Simulation summary

Calculations on NiH (nickel hydride) in Fm-3m with AM05 (remark: doubtful) yield a density of states within about 0.2 eV of the Fermi level of 0.397 states/eV per atom.